Compound & Symmetry & Functional & Remark & Highest optical phonon frequency at Γ [cm-1] \\
\hline
Ti3Co2Cu2 & I4/mmm & EAM (force field) & without LO-TO splitting & 280 \\
C30H36Br2N2O4 & P-1 & r2SCAN+D3(BJ) & without LO-TO splitting & 3199 \\